DFT results

an extra Bi atom in hydrogenated amorphous silicon nitride (SiN:H) with 20% H, charge +3, mean over cells' lowest sites / r2SCAN (remark: this method missed its lab check; the glass is a bond-switching model; the guest binds to a flaw of the glass in some cells) / nearest-neighbor distance of Bi: 2.30 Å